Calculated properties

| formula | space group | case | method | remark | result |
|---|---|---|---|---|---|
| amorphous In-Ga-Zn oxide (In:Ga:Zn = 4:2:3) | - | In atom (bonded to 6 O; 3.76 Å from the defect) at an O vacancy holding one H (charge -1; as H on metal; the missing O was bonded to 2 In and 1 Ga; nearest metals In at 1.8 Å, In at 1.8 Å, Ga at 2.1 Å, In at 3.1 Å and Ga at 3.2 Å) | r²SCAN | such values missed their lab check, which had only other elements; a learned potential made the glass; it may ionize in a larger cell; metals trap two of the electrons, and in HSE06 such forms are almost never as stable as charge +1 | quadrupole coupling C_Q of ¹¹⁵In -123 MHz; field-gradient asymmetry η 0.51 |
| Ge adatom on Rh(100) | - | - | r2SCAN+rVV10 | the program warned about an electronic state | distance to the nearest Rh atom (at its lowest site) 2.43 Å; height above the clean surface's outermost atom (at its lowest site) 1.52 Å; Bader charge (at its lowest site) 0.35 e; magnitude of its Hirshfeld spin moment (at its lowest site) 0.00 μB |
| HfN | Fm-3m | randomly placed Cu atoms on Hf sites, 2.9 per 100 lattice sites, or 6% of the Hf sites, atoms at rest, averaged over directions | LDA + Kubo-Greenwood on PBEsol geometries | over 15% unsure, as the sampled cells differ | residual resistivity 14.6 μΩ cm; residual resistivity per defect concentration 5.1 μΩ cm per % of sites |
| α-dibismuth tritelluride | - | hydrogen at the tellurium position, Wyckoff position 6c, coordinated by 3 Bi and 2 Te at 3.36 Å on average | HSE06 | a charge may not be stable; this method missed its lab check | highest stable charge 1 e; lowest stable charge -3 e |
| Ta-substituted R3m InGaZnO₄ (In-site fraction 4%, dopant density 4.9×10²⁰ cm⁻³) | - | crystalline, Ga and Zn in distinct layers, ordered neutral dopants, lattice constants fixed at pristine r2SCAN values, SOC neglected | LAK on r2SCAN geometries | the same calculation in HSE06 missed its lab check | theoretical change in the band gap on doping (between the host-like band edges) -0.019 eV |
| zinc blende Zn0.67Mg0.33O with Li on 4.17% of the cation sites and compensating vacancies on 2.08% of the O sites | - | stress-free, one quasi-random Zn30Mg16Li2O47 cell | r2SCAN+rVV10 | - | effective coordination number of O 4.0; mean bond length of O 1.960 Å |
| clean Au(111) | - | ordered monolayer of the alcohol C18H38O (R-OH → RO* + ½ H2, R = octadecyl), surface density 4.58 molecules per nm², 1 in each cell | BEEF-vdW on rev-vdW-DF2 geometries | not checked against measurements; without the herringbone reconstruction | reaction energy per molecule (from the uncoated surface and the gas, negative if favourable) 0.04 eV; work function of the uncoated surface 5.33 eV |
| PtAl2 | Fm-3m | Bi on Pt's site, rich limits set by the pure elements or spontaneous vacancies, ignoring other compounds | optB86b-vdW on r2SCAN geometries | not checked against measurements | solution energy (Pt-rich, Bi from bulk Bi) 3.20 eV; solution energy (Al-rich, Bi from bulk Bi) 0.55 eV |